amorphous InGaZnO₄, O atom (neighbours Zn at 2.07 Å (which has 4 O), In at 2.10 Å (5 O), In at 2.18 Å (5 O), In at 2.32 Å (4 O); 2.56 Å from the defect) at an O vacancy (charge +1; the missing O was bonded to 2 In, 1 Ga and 1 Zn; nearest metals Zn at 2.2 Å, In at 2.3 Å, In at 2.3 Å, Ga at 2.5 Å and Zn at 3.3 Å); HSE06 on r2SCAN geometries (remark: a learned potential made the glass; the structure isn't a minimum in HSE06; it may ionize in a larger cell; this form is never the stable one in HSE06); net s spin on the atom (in its PAW sphere) 0.011 electrons; net p spin on the atom (in its PAW sphere) 0.050 electrons
amorphous Ga-Zn oxide (Ga:Zn = 1:2), Zn atom (neighbours O at 1.87, 1.94 and 1.95 Å; nearest metal Zn at 2.98 Å; 2.09 Å from the defect) at an O vacancy (charge +1; the missing O was bonded to 1 Ga and 3 Zn; nearest metals Ga at 2.0 Å, Zn at 2.1 Å, Zn at 2.3 Å, Zn at 2.4 Å and Zn at 3.5 Å); HSE06 on r2SCAN geometries (remark: a learned potential made the glass; this form is never the stable one in HSE06); net s spin on the atom (in its PAW sphere) 0.010 electrons; net p spin on the atom (in its PAW sphere) 0.015 electrons; net d spin on the atom (in its PAW sphere) 0.009 electrons
amorphous InGaZnO_x (In/Ga/Zn molar ratio 2/3/1), Ga atom (neighbours O at 1.86, 1.87 and 1.93 Å; nearest metal Ga at 3.04 Å; 1.7 Å from the defect) with the most spin in its sphere at an O vacancy (charge +1; the missing O was bonded to 1 In and 2 Ga; nearest metals Ga at 1.7 Å, In at 2.1 Å, Ga at 2.6 Å, Ga at 2.6 Å and Ga at 3.4 Å); HSE06 on r2SCAN geometries (remark: a learned potential made the glass; this form is never the stable one in HSE06); net s spin on the atom (in its PAW sphere) 0.133 electrons; net p spin on the atom (in its PAW sphere) 0.110 electrons; net d spin on the atom (in its PAW sphere) 0.009 electrons
amorphous InGaZnO_x (In/Ga/Zn molar ratio 1/3/6), O atom (neighbours Ga at 1.81 Å (which has 3 O), Zn at 1.87 Å (4 O), Zn at 1.91 Å (4 O); 2.89 Å from the defect) at an O vacancy (charge +1; the missing O was bonded to 2 Ga and 2 Zn; nearest metals Ga at 1.8 Å, Zn at 2.2 Å, Zn at 2.4 Å, Ga at 3.0 Å and Zn at 3.1 Å); LAK on r2SCAN geometries (remark: a learned potential made the glass; it may ionize in a larger cell; this form is never the stable one in HSE06); net s spin on the atom (in its PAW sphere) 0.008 electrons; net p spin on the atom (in its PAW sphere) 0.044 electrons
amorphous InGaZnO_x (In/Ga/Zn molar ratio 2/1/2), In atom (neighbours O at 2.09, 2.11, 2.13, 2.16 and 2.19 Å; nearest metal Zn at 3.03 Å; 4.77 Å from the defect) at an O vacancy (charge +1; the missing O was bonded to 2 Ga and 1 Zn; nearest metals Ga at 1.7 Å, Zn at 2.0 Å, Ga at 2.3 Å, Zn at 3.0 Å and In at 3.1 Å); HSE06 on r2SCAN geometries (remark: a learned potential made the glass; it may ionize in a larger cell; this form is never the stable one in HSE06); net s spin on the atom (in its PAW sphere) 0.007 electrons; net p spin on the atom (in its PAW sphere) 0.003 electrons; net d spin on the atom (in its PAW sphere) 0.001 electrons
amorphous InGaO_x (In/Ga = 1/5), O atom (neighbours Ga at 1.80 Å (which has 3 O), Ga at 1.91 Å (5 O), In at 2.28 Å (6 O); 2.0 Å from the defect) at an O vacancy (charge +1; the missing O was bonded to 3 Ga; nearest metals Ga at 1.7 Å, Ga at 1.9 Å, Ga at 2.2 Å, Ga at 3.4 Å and Ga at 3.5 Å); r2SCAN (remark: a learned potential made the glass; this form is never the stable one in HSE06); net s spin on the atom (in its PAW sphere) 0.005 electrons; net p spin on the atom (in its PAW sphere) 0.066 electrons
amorphous InZnO_x (In/Zn = 1/1), O atom (neighbours Zn at 1.94 Å (which has 4 O), In at 2.05 Å (4 O), In at 2.15 Å (6 O), Zn at 2.42 Å (5 O); 2.96 Å from the defect) at an O vacancy (charge +1; the missing O was bonded to 3 In; nearest metals In at 2.2 Å, In at 2.2 Å, In at 2.4 Å, Zn at 3.2 Å and Zn at 3.4 Å); LAK on r2SCAN geometries (remark: a learned potential made the glass; it may ionize in a larger cell; this form is never the stable one in HSE06); net s spin on the atom (in its PAW sphere) 0.006 electrons; net p spin on the atom (in its PAW sphere) 0.052 electrons
amorphous GaZnO_x (Ga/Zn = 5/1), Ga atom (neighbours O at 1.82, 1.87 and 1.89 Å; nearest metal Ga at 2.83 Å; 1.71 Å from the defect) with the most spin in its sphere at an O vacancy (charge +1; the missing O was bonded to 3 Ga and 1 Zn; nearest metals Ga at 1.7 Å, Ga at 2.1 Å, Ga at 2.1 Å, Zn at 2.7 Å and Ga at 3.5 Å); r2SCAN (remark: a learned potential made the glass; this form is never the stable one in HSE06); net s spin on the atom (in its PAW sphere) 0.082 electrons; net p spin on the atom (in its PAW sphere) 0.101 electrons; net d spin on the atom (in its PAW sphere) 0.013 electrons
amorphous InGaZnO_x (In/Ga/Zn molar ratio 2/1/3), In atom (neighbours O at 2.05, 2.06, 2.11, 2.23 and 2.63 Å; nearest metal In at 3.30 Å; 7.67 Å from the defect) at an O vacancy holding one H (charge 0; as H on metal; the missing O was bonded to 3 In and 1 Zn; nearest metals In at 2.0 Å, In at 2.1 Å, Zn at 2.4 Å, Zn at 3.2 Å and Zn at 3.2 Å); r2SCAN (remark: a learned potential made the glass; it may ionize in a larger cell; this form is never the stable one in HSE06); net s spin on the atom (in its PAW sphere) 0.003 electrons; net p spin on the atom (in its PAW sphere) 0.000 electrons; net d spin on the atom (in its PAW sphere) 0.000 electrons
amorphous GaZnO_x (Ga/Zn = 1/1), O atom (neighbours Ga at 1.83 Å (which has 4 O), Zn at 2.00 Å (4 O), Zn at 2.04 Å (4 O), Ga at 2.21 Å (4 O); 3.37 Å from the defect) at an O vacancy (charge +1; the missing O was bonded to 2 Ga and 1 Zn; nearest metals Ga at 1.8 Å, Zn at 2.0 Å, Ga at 2.7 Å, Ga at 3.5 Å and Ga at 3.6 Å); LAK on r2SCAN geometries (remark: a learned potential made the glass; this form is never the stable one in HSE06); net s spin on the atom (in its PAW sphere) 0.005 electrons; net p spin on the atom (in its PAW sphere) 0.042 electrons
amorphous InGaO_x (In/Ga = 3/1), Ga atom (neighbours O at 1.80, 1.87 and 1.87 Å; nearest metal In at 3.04 Å; 1.69 Å from the defect) with the most spin in its sphere at an O vacancy (charge +1; the missing O was bonded to 1 In and 2 Ga; nearest metals Ga at 1.7 Å, In at 2.1 Å, Ga at 2.4 Å, Ga at 2.7 Å and Ga at 3.5 Å); r2SCAN (remark: a learned potential made the glass; this form is never the stable one in HSE06); net s spin on the atom (in its PAW sphere) 0.063 electrons; net p spin on the atom (in its PAW sphere) 0.085 electrons; net d spin on the atom (in its PAW sphere) 0.011 electrons
amorphous In-Ga-Zn oxide (In:Ga:Zn = 1:1:2), In atom (neighbours O at 2.06, 2.07, 2.10, 2.15 and 2.16 Å; nearest metal Zn at 3.00 Å; 4.77 Å from the defect) at an O vacancy (charge +1; the missing O was bonded to 1 In and 2 Ga; nearest metals Ga at 1.8 Å, In at 2.3 Å, Ga at 3.0 Å, Zn at 3.1 Å and Ga at 3.4 Å); r2SCAN (remark: a learned potential made the glass; it may ionize in a larger cell; this form is never the stable one in HSE06); net s spin on the atom (in its PAW sphere) 0.012 electrons; net p spin on the atom (in its PAW sphere) 0.005 electrons; net d spin on the atom (in its PAW sphere) 0.002 electrons
amorphous InGaZnO_x (In/Ga/Zn molar ratio 1/3/2), Zn atom (neighbours O at 1.89, 1.92 and 2.09 Å; nearest metal Ga at 2.92 Å; 2.3 Å from the defect) at an O vacancy (charge +1; the missing O was bonded to 2 In and 2 Zn; nearest metals In at 1.9 Å, In at 2.3 Å, Zn at 2.3 Å, Zn at 2.4 Å and Zn at 3.4 Å); HSE06 on r2SCAN geometries (remark: a learned potential made the glass; this form is never the stable one in HSE06); net s spin on the atom (in its PAW sphere) 0.016 electrons; net p spin on the atom (in its PAW sphere) 0.015 electrons; net d spin on the atom (in its PAW sphere) 0.006 electrons
amorphous InGaZnO_x (In/Ga/Zn molar ratio 1/1/4), O atom (neighbours Zn at 1.90 Å (which has 3 O), Zn at 1.97 Å (4 O), Zn at 1.98 Å (4 O), Zn at 2.25 Å (5 O); 2.46 Å from the defect) at interstitial H (charge 0; as H on metal; nearest metals Zn at 1.7 Å, In at 2.0 Å, Zn at 2.7 Å, In at 2.8 Å and Zn at 3.2 Å); LAK on r2SCAN geometries (remark: a learned potential made the glass; the structure isn't a minimum in HSE06; this form is never the stable one in HSE06); net s spin on the atom (in its PAW sphere) 0.003 electrons; net p spin on the atom (in its PAW sphere) 0.110 electrons
amorphous In-Ga-Zn oxide (In:Ga:Zn = 1:2:1), H atom (neighbours Ga at 1.69 Å (which has 4 O), In at 2.23 Å (4 O); nearest O at 2.56 and 2.69 Å) at an O vacancy holding one H (charge 0; as H on metal; the missing O was bonded to 2 In, 1 Ga and 1 Zn; nearest metals In at 1.7 Å, Zn at 1.9 Å, Ga at 2.5 Å, In at 2.7 Å and Zn at 3.9 Å); r2SCAN (remark: a learned potential made the glass; this form is never the stable one in HSE06); net s spin on the atom (in its PAW sphere) 0.037 electrons
amorphous InGaZnO_x (In/Ga/Zn molar ratio 2/1/1), O atom (neighbours Zn at 1.99 Å (which has 4 O), In at 2.13 Å (4 O), In at 2.26 Å (6 O), In at 2.38 Å (5 O); 2.69 Å from the defect) at interstitial H (charge 0; as H on metal; nearest metals In at 1.9 Å, Ga at 2.5 Å, In at 3.0 Å, Zn at 3.2 Å and In at 3.3 Å); HSE06 on r2SCAN geometries (remark: a learned potential made the glass; the structure isn't a minimum in HSE06; this form is never the stable one in HSE06); net s spin on the atom (in its PAW sphere) 0.004 electrons; net p spin on the atom (in its PAW sphere) 0.186 electrons
amorphous In-Ga oxide (In:Ga = 1:1), O atom (neighbours Ga at 2.06 Å (which has 4 O), In at 2.12 Å (6 O), In at 2.27 Å (5 O), In at 2.29 Å (7 O); 3.04 Å from the defect) at an O vacancy (charge +1; the missing O was bonded to 1 In and 2 Ga; nearest metals Ga at 1.7 Å, Ga at 1.8 Å, In at 2.5 Å, In at 3.5 Å and In at 3.8 Å); LAK on r2SCAN geometries (remark: a learned potential made the glass; this form is never the stable one in HSE06); net s spin on the atom (in its PAW sphere) 0.005 electrons; net p spin on the atom (in its PAW sphere) 0.052 electrons
amorphous GaZnO_x (Ga/Zn = 1/5), O atom (neighbours Zn at 1.88 Å (which has 2 O), Zn at 2.01 Å (3 O), Ga at 2.05 Å (5 O), Zn at 2.23 Å (4 O); 2.55 Å from the defect) at an O vacancy holding one H (charge 0; as H on metal; the missing O was bonded to 4 Zn; nearest metals Zn at 1.8 Å, Zn at 1.8 Å, Zn at 2.2 Å, Zn at 2.7 Å and Zn at 3.3 Å); LAK on r2SCAN geometries (remark: a learned potential made the glass; it may ionize in a larger cell; this form is never the stable one in HSE06); net s spin on the atom (in its PAW sphere) 0.006 electrons; net p spin on the atom (in its PAW sphere) 0.063 electrons
amorphous GaZnO_x (Ga/Zn = 2/1), Ga atom (neighbours O at 1.82, 1.86 and 1.87 Å; nearest metal Ga at 2.80 Å; 1.78 Å from the defect) at an O vacancy holding one H (charge 0; as H on metal; the missing O was bonded to 2 Ga and 1 Zn; nearest metals Ga at 1.6 Å, Ga at 1.8 Å, Zn at 2.1 Å, Ga at 3.2 Å and Ga at 3.3 Å); HSE06 on r2SCAN geometries (remark: a learned potential made the glass; this form is never the stable one in HSE06); net s spin on the atom (in its PAW sphere) 0.044 electrons; net p spin on the atom (in its PAW sphere) 0.074 electrons; net d spin on the atom (in its PAW sphere) 0.018 electrons
amorphous In-Ga oxide (In:Ga = 1:2), In atom (neighbours O at 2.07, 2.11, 2.13 and 2.24 Å; nearest metal Ga at 2.81 Å; 2.77 Å from the defect) with the most spin in its sphere at an O vacancy holding one H (charge 0; as H on metal; the missing O was bonded to 3 In and 1 Ga; nearest metals Ga at 1.8 Å, In at 2.2 Å, In at 2.4 Å, In at 2.8 Å and Ga at 3.0 Å); r2SCAN (remark: a learned potential made the glass; this form is never the stable one in HSE06); net s spin on the atom (in its PAW sphere) 0.082 electrons; net p spin on the atom (in its PAW sphere) 0.059 electrons; net d spin on the atom (in its PAW sphere) 0.014 electrons
amorphous InGaZnO_x (In/Ga/Zn molar ratio 3/1/2), O atom (neighbours Ga at 1.82 Å (which has 4 O), Ga at 1.90 Å (5 O), In at 2.40 Å (6 O), In at 2.45 Å (4 O); 2.19 Å from the defect) at an O vacancy (charge +1; the missing O was bonded to 2 In, 1 Ga and 1 Zn; nearest metals In at 1.7 Å, In at 1.9 Å, Ga at 2.2 Å, Zn at 3.0 Å and Ga at 3.4 Å); HSE06 on r2SCAN geometries (remark: a learned potential made the glass; it may ionize in a larger cell; this form is never the stable one in HSE06); net s spin on the atom (in its PAW sphere) 0.009 electrons; net p spin on the atom (in its PAW sphere) 0.072 electrons
amorphous InGaZnO_x (In/Ga/Zn molar ratio 3/2/1), O atom (neighbours Ga at 1.87 Å (which has 3 O), Ga at 1.87 Å (4 O), Zn at 1.93 Å (4 O); 3.17 Å from the defect) at an O vacancy (charge +1; the missing O was bonded to 1 In, 1 Ga and 1 Zn; nearest metals Ga at 1.9 Å, Zn at 2.5 Å, In at 2.6 Å, In at 3.1 Å and Ga at 3.4 Å); HSE06 on r2SCAN geometries (remark: a learned potential made the glass; it may ionize in a larger cell; this form is never the stable one in HSE06); net s spin on the atom (in its PAW sphere) 0.007 electrons; net p spin on the atom (in its PAW sphere) 0.041 electrons
amorphous InZnO_x (In/Zn = 1/5), Zn atom (neighbours O at 1.95, 1.96 and 2.00 Å; nearest metal Zn at 2.69 Å; 1.85 Å from the defect) at an O vacancy (charge +1; the missing O was bonded to 4 Zn; nearest metals Zn at 1.8 Å, Zn at 1.9 Å, Zn at 2.0 Å, Zn at 2.5 Å and Zn at 3.2 Å); r2SCAN (remark: a learned potential made the glass; this form is never the stable one in HSE06); net s spin on the atom (in its PAW sphere) 0.025 electrons; net p spin on the atom (in its PAW sphere) 0.032 electrons; net d spin on the atom (in its PAW sphere) 0.010 electrons
amorphous In-Zn oxide (In:Zn = 1:3), In atom (neighbours O at 2.04, 2.04, 2.11 and 2.22 Å; nearest metal Zn at 2.96 Å; 2.32 Å from the defect) at an O vacancy (charge +1; the missing O was bonded to 2 In and 1 Zn; nearest metals Zn at 1.8 Å, In at 2.2 Å, In at 2.3 Å, Zn at 3.2 Å and Zn at 3.3 Å); LAK on r2SCAN geometries (remark: a learned potential made the glass; it may ionize in a larger cell; this form is never the stable one in HSE06); net s spin on the atom (in its PAW sphere) 0.003 electrons; net p spin on the atom (in its PAW sphere) 0.005 electrons; net d spin on the atom (in its PAW sphere) 0.004 electrons